Computed values

At the r2SCAN level, Ca3Al2O6(0001) surface (No. 148) (remark: perhaps lowered by a distortion) shows a surface energy of 1.3 J/m2.